Computed values

one Pb atom on free-standing monolayer 1H-MoTe2 with two Te vacancies, one in each face and as close as they can be / RPBE on r2SCAN+rVV10 geometries (remark: not checked against measurements; leaving the opening costs more) / out-of-plane migration barrier through the layer from the landing site: 1.24 eV
one Se atom on free-standing graphene with a divacancy whose 4 rim atoms are replaced by O / r2SCAN+rVV10 (remark: r2SCAN+rVV10 missed the one such barrier measured; bonds of the sheet break open; the atom probably desorbs more easily than it passes) / sheet-crossing barrier Eb referenced to the landing site: 2.13 eV
one Cr atom adsorbed on a freestanding 1H-MoS2 monolayer bearing one upper-surface V_S, at 2% biaxial tension / rev-vdW-DF2 on r2SCAN+rVV10 geometries (remark: not checked against measurements; the top is a crossing of two electronic states; assumes that the spin changes freely) / Ea for penetration of the sheet from above, from the landing site: 2.93 eV / penetration barrier from below, relative to the landing site: 1.89 eV
one Hf atom on free-standing monolayer 1H-WSe2 with a vacancy of one W and all its six Se neighbours / rev-vdW-DF2 on r2SCAN+rVV10 geometries (remark: not checked against measurements; may not be converged; the empty opening is metastable; leaving the opening costs more) / out-of-plane migration barrier through the layer from the landing site: 0.02 eV
one P atom + pristine 1L-WSe2 (1H phase, no substrate) / r2SCAN+rVV10 (remark: r2SCAN+rVV10 missed the one such barrier measured; bonds of the sheet break open; a trap on the path costs more to leave; the atom probably desorbs more easily than it passes) / sheet-crossing barrier Eb referenced to the landing site: 2.04 eV
one In atom adsorbed on a freestanding 1H-MoS2 monolayer bearing one upper-surface V_S, at 2% biaxial tension / RPBE on r2SCAN+rVV10 geometries (remark: not checked against measurements; the top is a crossing of two electronic states) / Ea for penetration of the sheet from above, from the landing site: 5.70 eV / penetration barrier from below, relative to the landing site: 5.37 eV
one Sc atom on free-standing monolayer h-BN with a four-atom hole (one N and its three neighbours) whose 6 rim atoms each carry one H / RPBE on r2SCAN+rVV10 geometries (remark: not checked against measurements; a trap on the path costs more to leave) / out-of-plane migration barrier through the layer from the landing site: 0.93 eV
one Au atom on suspended single-layer 1H-MoSe2 with two adjacent Se2 double vacancies, each an empty column / r2SCAN+rVV10 (remark: not checked against measurements; leaving the opening costs more) / out-of-plane migration barrier through the layer from the landing site: 0.92 eV
one N atom on free-standing graphene with a divacancy whose 4 rim atoms each carry one H / rev-vdW-DF2 on r2SCAN+rVV10 geometries (remark: r2SCAN+rVV10 missed the one such barrier measured; an electronic state is unsure; a trap on the path costs more to leave; assumes that the spin changes freely; partly strain, at r2SCAN+rVV10's lattice constant) / sheet-crossing barrier Eb referenced to the landing site: 1.39 eV
single Cd atom on freestanding 1T-TiS2 monolayer with two S vacancies at nearest sites on opposite faces / RPBE on r2SCAN+rVV10 geometries (remark: not checked against measurements; the empty opening is metastable; assumes that the spin changes freely) / out-of-plane migration barrier through the layer from the landing site: 1.98 eV
one N atom on free-standing monolayer 1H-MoS2 with two S vacancies, one in each face and as close as they can be / RPBE-D3(0) on r2SCAN+rVV10 geometries (remark: r2SCAN+rVV10 missed the one such barrier measured; bonds of the sheet break open; only between two bound sites, not for getting free; leaving the opening costs more; partly strain, at r2SCAN+rVV10's lattice constant) / sheet-crossing barrier Eb referenced to the landing site: 0.31 eV
one Cd atom on suspended single-layer 1H-WSe2 with two adjacent Se2 double vacancies, each an empty column / r2SCAN+rVV10 (remark: not checked against measurements) / out-of-plane migration barrier through the layer from the landing site: 1.15 eV / energy barrier for passing through the monolayer from its lowest-energy site: 1.32 eV
one V atom on suspended single-layer 1H-MoSe2 with a vacancy cluster of one Mo plus its six nearest-neighbour Se atoms / RPBE on r2SCAN+rVV10 geometries (remark: not checked against measurements; the top is a crossing of two electronic states; the empty opening is metastable; a trap on the path costs more to leave; leaving the opening costs more; this method shows no barrier at that structure) / out-of-plane migration barrier through the layer from the landing site: -0.05 eV
one Si atom on free-standing monolayer 1H-WSe2 with two Se vacancies, one in each face and as close as they can be / rev-vdW-DF2 on r2SCAN+rVV10 geometries (remark: r2SCAN+rVV10 missed the one such barrier measured; bonds of the sheet break open; only between two bound sites, not for getting free; leaving the opening costs more; partly strain, at r2SCAN+rVV10's lattice constant) / sheet-crossing barrier Eb referenced to the landing site: 1.75 eV
single Cs atom on freestanding 1T-ZrS2 monolayer with two S vacancies at nearest sites on opposite faces / RPBE on r2SCAN+rVV10 geometries (remark: not checked against measurements; the empty opening is metastable) / out-of-plane migration barrier through the layer from the landing site: 3.00 eV
single Cd atom on freestanding graphene with an alternating N/O-substituted divacancy of 4 rim atoms / RPBE on r2SCAN+rVV10 geometries (remark: not checked against measurements) / out-of-plane migration barrier through the layer from the landing site: 1.53 eV